DFT results

crystal	case	functional	length of the new H-Cu bond in the product [Å]
Cu2O(100) with a bridging OH density of 5.6 nm⁻², as a model of the native oxide on Cu	reaction C5H7O2* + H2 → Hacac + H* at a full inhibitor layer of acetylacetone (enol) (bound by Hacac + OH* → C5H7O2* + H2O; 2.8 per nm²), slab cell with a surface area of 1.43 nm²	r²SCAN+rVV10	1.57